{"compound": "As1 S1 Sb3 Te5", "space_group": "No. 160", "method": "RPBE+D3(BJ)", "hole eff. mass (directional harmonic avg.) [m₀]": 0.137}
{"compound": "ordered Hf₀.₅Ti₀.₅S₃", "system": "nanosheet", "method": "PBEsol", "hole eff. mass (directional harmonic avg.) [m₀]": 0.425}
{"compound": "Nb2 O9 Pb4", "space_group": "No. 164", "system": "at 2 GPa", "method": "r²SCAN", "hole eff. mass (directional harmonic avg.) [m₀]": 1.601}
{"compound": "SnPI", "space_group": "Cm", "system": "+3.38% shear strain between [010] and [001]", "method": "LDA", "hole eff. mass (directional harmonic avg.) [m₀]": 0.615}
{"compound": "Al2 As2 Ga1 Sb1", "space_group": "No. 44", "method": "PBEsol", "remark": "doubtful", "hole eff. mass (directional harmonic avg.) [m₀]": 0.165}
{"compound": "Hf1 O6 Si2", "space_group": "No. 21", "system": "+3.6% shear strain between [100] and [001]", "method": "GLLB-SC", "remark": "doubtful", "hole eff. mass (directional harmonic avg.) [m₀]": 3.501}
{"compound": "Rb2 Te1", "space_group": "No. 194", "method": "revPBE+D3(BJ)", "hole eff. mass (directional harmonic avg.) [m₀]": 0.523}
{"compound": "Hf1 O6 Ti1 Zn2", "space_group": "No. 12", "method": "PBEsol", "remark": "doubtful", "hole eff. mass (directional harmonic avg.) [m₀]": 0.817}
{"compound": "Al2 In1 N3", "space_group": "No. 71", "method": "PBE+D3(BJ)", "remark": "doubtful", "hole eff. mass (directional harmonic avg.) [m₀]": 0.696}
{"compound": "Cl1 Cs1 H1 K1", "space_group": "No. 99", "system": "+2.4% uniaxial strain along [001], other dimensions held", "method": "LDA", "remark": "doubtful", "hole eff. mass (directional harmonic avg.) [m₀]": 1.102}
{"compound": "As1 B6 N5", "space_group": "No. 155", "method": "rev-vdW-DF2", "hole eff. mass (directional harmonic avg.) [m₀]": 0.441}
{"compound": "Y2ScAlO6", "space_group": "I4/m", "system": "at 4 GPa", "method": "PBEsol", "remark": "doubtful", "hole eff. mass (directional harmonic avg.) [m₀]": 1.046}
{"compound": "Al1 Nb1 O4", "space_group": "No. 44", "system": "+3% biaxial strain in the (001) plane", "method": "LDA", "remark": "doubtful", "hole eff. mass (directional harmonic avg.) [m₀]": 3.024}
{"compound": "ordered Ge₀.₅Si₀.₅O₂", "space_group": "No. 5", "method": "PBEsol", "remark": "doubtful", "hole eff. mass (directional harmonic avg.) [m₀]": 3.190}
{"compound": "Ge3 O8 Ti1", "space_group": "No. 12", "method": "optB86b-vdW+U", "hole eff. mass (directional harmonic avg.) [m₀]": 1.505}
{"compound": "Ge5S2SeTe2", "space_group": "I4mm", "method": "optB88-vdW", "hole eff. mass (directional harmonic avg.) [m₀]": 0.228}